First-principles data

compound; space group; system; theory; minimum optical phonon frequency ω_min at the Γ point (imaginary modes negative) [1/cm]
LaYCN2O2; P3m1; at 15 GPa; SevenNet-l3i5 (machine-learned potential); 92.71